Simulation summary

[r²SCAN] Ni15Mn2Ca2 (R-3m): avg. Bader vol. (Ca) = 12.2 Å³, avg. Bader vol. (Mn) = 11.2 Å³, avg. Bader vol. (Ni) = 12.9 Å³
[r²SCAN] VFeAl (I4mm): main component Vzz of the EFG tensor at V = 1.77 ×10²¹ V/m², V quadrupolar asymmetry parameter ηQ = 0.00, V quadrupolar coupling constant CQ (absolute value) = 2.23 MHz, highest-frequency V NQR line = 0.478 MHz, main component Vzz of the EFG tensor at Fe = -0.41 ×10²¹ V/m², Fe quadrupolar asymmetry parameter ηQ = 0.00
[r²SCAN] TlLaSe2O6 (C2/c): mh* (2° from a) = 2.3 m_0, m*h,b = 3.1 m_0, hole mass 2° off the ab-plane normal = 32 m_0
[r²SCAN] V2C (Pbcn): bare intraband plasma frequency ħω_p = 2.51 eV, minimum Drude plasma frequency over polarization directions = 2.07 eV, first (lowest) plasmon energy = 16.21 eV, solar energy absorption of an opaque layer = 41 %, daylight transmission at 10 nm thickness = 18 %, width of the hyperbolic frequency range = 0.00 eV